{"formula": "4H-SiC", "sg": "P63mc", "case": "F on C's site next to Ga on Si's site, 4H polytype, charge 0, on the Si site with 4 C at 1.89 to 1.90 Å and the C site with 4 Si at 1.89 Å", "xc": "r²SCAN", "Bader charge of C (mean over 2 atoms 3.2 Å from the defect's centre) [e]": -2.70, "Bader charge of Si (mean over 2 atoms 3.6 Å from the defect's centre) [e]": 2.77, "Bader charge of Si (mean over 2 atoms 3.8 Å from the defect's centre) [e]": 2.78, "Bader charge of C (one atom 3.9 Å from the defect's centre) [e]": -2.78, "Bader charge of C (one atom 5.2 Å from the defect's centre) [e]": -2.77, "Bader charge of Si (one atom 5.4 Å from the defect's centre) [e]": 2.76}
{"formula": "amorphous HfO2 with 6.7 OH per nm²", "case": "C atom (in C2H6ClSi; bonded to 3 H and Si; one of 2 alike) of reacted SiMe2Cl2 (split into C2H6ClSi (on O) and Cl (on Hf)), coverage 0.84 per nm²", "xc": "r2SCAN on r2SCAN+rVV10 geometries", "remark": "one small patch, and a learned potential made the glass; other products may be lower", "Bader charge of C (ground state) [e]": -0.76, "Bader charge of C (with the core hole, counting its charge) [e]": -1.42, "adsorbate's gain of Bader electrons with the core hole (which overstates the charge transfer)": 0.10}